{"formula": "amorphous In-Zn oxide (In:Zn = 1:3)", "case": "metal with a share of the trapped electrons at interstitial H (charge -1; with two electrons trapped on metals)", "xc": "r²SCAN ΔSCF", "remark": "not checked against measurements; a learned potential made the glass; without the cell's charged background, about 0.2 eV higher per unit of positive charge; most sites may ionize in a larger cell; some sites include a lasting rearrangement of the glass; most sites are probably less stable than at charge +1", "core-level Zn 2p binding-energy shift (relative to its element's mean in the defect-free film, mean over 20 sites where that is Zn) [eV]": -0.10, "core-level Zn 2p binding-energy shift (relative to its element's mean in the defect-free film, lowest of 20 sites where that is Zn) [eV]": -0.64, "core-level Zn 2p binding-energy shift (relative to its element's mean in the defect-free film, highest of 20 sites where that is Zn) [eV]": 0.44}
{"formula": "inward diffusion of N at hexagonal MoSi2(10-11) terminated by Si", "case": "5.6 nitrogen adatoms per square nanometer (4 per cell), all left on the surface but the most weakly bound, which moves from its best surface site to its best buried site no deeper than 2.15 Å", "xc": "RPBE on rescaled rev-vdW-DF2 geometries", "remark": "not checked against measurements; the layer reconstructs the surface, and other reconstructions may be lower; metastable, as a structure with another adatom moved lies lower; a whole plane shifted sideways, so it may depend on the slab's size; a lower route may have been missed; the saddle leads to a state with another adatom moved", "overall barrier (without zero-point energy) [eV]": 1.00}
{"formula": "Si–O bond scission in aqueous Si(OSiH3)F2-OSiH3, a molecular model of SiO2, by H2O with the aid of H3PO4", "case": "3 additional explicit water molecules, 1 M etchant, associative mechanism", "xc": "r²SCAN-D4/SMD//B3LYP-D4", "remark": "this method missed its lab check", "Gibbs energy of the third transition state relative to the separated reactants (H transfer, 25 °C) [kJ/mol]": 34.2, "Gibbs energy of the third intermediate relative to the separated reactants (adduct, 25 °C) [kJ/mol]": 38.9}
{"formula": "interstitial H near the SiO2/4H-SiC interfaces on both polar faces (model 3)", "case": "4.7 Å into the 4H-SiC from interface 2, the C face, (000-1), of 4H-SiC against SiO2, bonded to 1 C at charge +1, bonded to 3 Si at charge -1", "xc": "HSE06", "remark": "one site in one model; a metastable level; this method missed its lab check; includes rebonding", "vertical level above valence band of 4H-SiC (charge 0 to +1) [eV]": -0.13, "relaxation energy after the vertical transition (charge 0 to +1) [eV]": 2.50, "mass-weighted displacement ΔQ between the charge states (+1/0) [amu^½ Å]": 3.0}
{"formula": "the reaction Hacac* → acac* + H* on Al-terminated Ni2Al3(10-11)", "case": "Hacac: acetylacetone (enol), acac: acetylacetonate", "xc": "harmonic transition-state theory on RPBE//rev-vdW-DF2", "log10 of the forward rate constant in s⁻¹ (200 °C)": 2.6, "log10 of the forward rate constant in s⁻¹ (300 °C)": 4.5, "log10 of the forward rate constant in s⁻¹ (400 °C)": 5.8, "log10 of the backward rate constant in s⁻¹ (300 °C, per site at unit coverages)": -2.4, "log10 of the reaction probability per collision from the gas (300 °C)": -2.5}
{"formula": "CCF3 adsorbed on Rh(100)", "xc": "RPBE//rev-vdW-DF2", "remark": "the same calculation in rev-vdW-DF2 missed its lab check", "formation energy (against CH4(g), HF(g) and H2(g)) [eV]": 3.85}
{"formula": "zinc blende GaN with Be on 4.17% of the cation sites and Si on 4.17% of the cation sites", "case": "stress-free, one quasi-random Ga44Be2Si2N48 cell", "xc": "r2SCAN", "remark": "not checked against measurements", "energy relative to the wurtzite phase [meV per formula unit]": 17.7}
{"formula": "zirconium diboride", "sg": "P6/mmm", "case": "fluorine trapped by the boron vacancy", "xc": "r2SCAN", "remark": "not checked against measurements", "log10 of the vacancies per host atom needed to trap half of the F (100 °C)": -45.9, "log10 of the vacancies per host atom needed to trap half of the F (400 °C)": -25.7, "log10 of the vacancies per host atom needed to trap half of the F (800 °C)": -16.3}
{"formula": "interstitial O near the interface of amorphous Al2O3 on amorphous InGaZnO4", "case": "0.9 Å into the amorphous Al2O3 from interface 2, bonded to 2 O at charge +2, bonded to 3 Al at charge -2", "xc": "HSE06", "remark": "one site in one model; its depth differs with its charge", "net spin moment (charge state +2) [μB]": 0.00, "length of the O atom's shortest bond, to O (charge state +2) [Å]": 1.362, "intrinsic atomic orbital (IAO) charge of the O atom (charge state +2) [e]": 0.04}
{"formula": "BiSbTe3", "sg": "P2/m", "case": "Sn substitutional on Bi, chemically ordered alloy", "xc": "r²SCAN+rVV10 with HSE06 band edges", "remark": "this method missed its lab check", "highest stable charge [e]": 0.00, "lowest stable charge [e]": -1}
{"formula": "rhombohedral barium titanate", "sg": "R3m", "case": "Rh substitutional on Ba", "xc": "DD-RSH-CAM", "zero phonon line (hole capture at charge 0) [eV]": 2.77, "relaxation energy (hole capture at charge 0) [eV]": 2.15, "mean phonon energy (hole capture at charge 0) [meV]": 41, "classical barrier to nonradiative capture (hole capture at charge 0) [eV]": 0.05}
{"formula": "Pca21 HfO2 with Se replacing 1.56% of the anions", "case": "uniform P → −P switching, O through the cation planes via Pbcm, unstressed Hf32O63Se cell", "xc": "r²SCAN+rVV10", "volume per cation site (at the transition state) [Å³]": 32.81, "computed band gap (at the transition state) [eV]": 3.71}